Ta2TiC3 (Immm) by DFT (r2SCAN) => energy of formation -0.8 eV/atom
MnRb2Te2 (Ibam) by DFT (r2SCAN) => energy of formation -1.1 eV/atom
Ag2CdSnTe2Se2 (Fmm2) by DFT (r2SCAN) => energy of formation -0.3 eV/atom
Be3ZnSi4N8 (P1), no spin by DFT (r2SCAN) => energy of formation -1.3 eV/atom
BeHg3Te4 (P-43m) by r²SCAN+rVV10 => energy of formation -0.2 eV/atom
MgLu2Se4 (Pnma) by DFT (r2SCAN) => energy of formation -1.8 eV/atom
SrMg2Ga2N4 (Cm) by DFT (r2SCAN) => energy of formation -0.8 eV/atom
SnMg8 (Cmcm) by DFT (r2SCAN) => energy of formation 0.0 eV/atom
Cd2AgY (Cmcm) by r²SCAN+rVV10 => energy of formation -0.3 eV/atom
Ca16Sn15AsO48 (P-1) by DFT (r2SCAN) => energy of formation -2.5 eV/atom
Fe11CrSi4 (R-3m) by DFT (r2SCAN) => energy of formation -0.2 eV/atom
W2Gd2O9 (P21/c) by r²SCAN+U => energy of formation -2.9 eV/atom; vs measured: formation enthalpy -3795 kJ/mol, or -3.026 eV/atom (298 K)
CuYTe2 (C2/m) by r²SCAN+rVV10 => energy of formation -1.1 eV/atom
Sr16PbY7Bi8O48 (P-1) by r²SCANh => energy of formation -2.6 eV/atom
Pd2Ti (I4/mmm) by DFT (r2SCAN) => energy of formation -0.6 eV/atom
AlTa11N12 (R32) by DFT (r2SCAN) => energy of formation -1.2 eV/atom